First-principles data

r²SCAN with semicore states run on InGaZnO4 quenched into the amorphous state at 270 K ps⁻¹, Zn atom (bonded to 4 O at 1.92 to 2.03 Å), melt-quench model no. 7, without defects (remark: such values missed their lab check; a learned potential made the glass) finished: ⁶⁷Zn quadrupolar coupling constant C_Q = -23.6 MHz